DFT results

When Ti4Co3Ni in Amm2 is calculated with HSE06, the computed E_g is 0.00 eV.
We ran LDA on Mo2 Pt1 Se2 Te4 in P-6m2 ((0001)-plane biaxial strain: +1%) and found that its computed E_g is 0.00 eV.
We ran HSE06 on Lu3CuSiSe7 in P63 (on the lattice of La3CuSiSe7) and found that its computed E_g is 2.77 eV.
We ran PBEsol on Au1 Ba2 Cd4 Ir1 in Amm2 and found that its computed E_g is 0.00 eV.
When Pt1 Rh3 Y4 in P4/mmm is calculated with HSE06, the computed E_g is 0.00 eV.
We ran r2SCAN on Zr2Ti2CN3 in R3m (+2.4% uniaxial strain along [0001], other dimensions held) and found that its computed E_g is 0.00 eV.
We ran HSE06 on Al2 Co1 Mn1 Ni2 Ti2 in P-4m2 and found that its computed E_g is 0.00 eV.
When Fe1 Mn5 in Cm ((100)-plane biaxial strain: -0.8%) is calculated with HSE06, the computed E_g is 0.00 eV.
When C12H12CrO6 in R3 (under an applied pressure of 0.5 GPa) is calculated with rVV10, the computed E_g is 3.12 eV.
When Ga4 In2 S5 Se1 in Cm (sheared by +3.6% between the [010] and [100] axes) is calculated with GW (G0W0@r2SCAN), the computed E_g is 2.26 eV.
We ran r2SCAN on Ca3 N1 P2 Y1 in Immm (+1.5% [001] uniaxial strain, lateral dimensions fixed) and found that its computed E_g is 0.94 eV.
When La2 O3 in Pnma ((100)-plane biaxial strain: +1%) is calculated with PBE0, the computed E_g is 4.64 eV. In experiments on unstrained La2 O3 (P-3m1), the band gap is 5.4 eV.
When hcp Rh is calculated with HSE06, the computed E_g is 0.00 eV. Experimentally, Rh (Fm-3m) has a band gap of 0 eV (a metal, no gap).
When Mg1 O3 Sn2 in P3m1 (same cell size and shape as MgZn2O3) is calculated with HISS (remark: doubtful: a control may not isolate what it is meant to, or may not be quite as described), the computed E_g is 0.00 eV.
When As1 K1 Mg1 O4 in I-4 is calculated with HSEsol, the computed E_g is 5.86 eV.
We ran HSE06 on ScGa3Al3N7 in Cm (-3% uniaxial strain along [010]) and found that its computed E_g is 3.91 eV.
We ran GFN1-xTB (tight binding) on InB3N4 in Amm2 (+1.5% biaxial strain in the (010) plane) (remark: doubtful: it relaxed to a cell whose proportions differ from the given one's by over 8%) and found that its computed E_g is 0.00 eV.
We ran HSE06 on Ag4 Sc1 Sr2 Y1 Zn4 in C2/m and found that its computed E_g is 0.00 eV.
We ran LDA on CH3Cl in P21/c (under an applied pressure of 2 GPa) and found that its computed E_g is 5.02 eV.
When Mg1 Si1 Zn1 in P63/mmc is calculated with HSE06, the computed E_g is 0.00 eV.
When C22H18B2 in P21/c (at 4 GPa) is calculated with HSE06+D3, the computed E_g is 2.57 eV.
When Zr3Bi2Sb in Cmcm (-4.5% uniaxial strain along [010]) is calculated with HSE06, the computed E_g is 0.00 eV.
We ran MS2 on S1 Se5 Ti2 V1 in P3m1 (same cell size and shape as Hf2VSSe5) and found that its computed E_g is 0.00 eV.
When ordered Hf0.5Zr0.5SiC2 in P3m1 is calculated with HSE06, the computed E_g is 1.47 eV.
When Li1 Se2 in Pa-3 is calculated with PBEsol, the computed E_g is 0.00 eV.
When Hf1 N6 Y5 in C2/m is calculated with HSE06, the computed E_g is 0.00 eV.
We ran MS0 on Cr1 I6 Li1 Rb2 in P-3m1 ((0001)-plane biaxial strain: -2.25%) and found that its computed E_g is 1.68 eV.
We ran HSE06 on In2B3P4Sb in Cm and found that its computed E_g is 0.54 eV.
When Pt1 S3 Te1 W1 in P3m1 is calculated with HSE06, the computed E_g is 0.00 eV.
When Al2 C2 Cr1 Ta3 in P3m1 ((0001)-plane biaxial strain: +3%) is calculated with HSE06, the computed E_g is 0.00 eV.
We ran TASK on Cu1 Mn1 O2 in P-1 and found that its computed E_g is 0.62 eV.
When In6GaBi in P4/mmm (+3% biaxial strain in the (100) plane, other dimensions held) is calculated with optPBE-vdW, the computed E_g is 0.00 eV.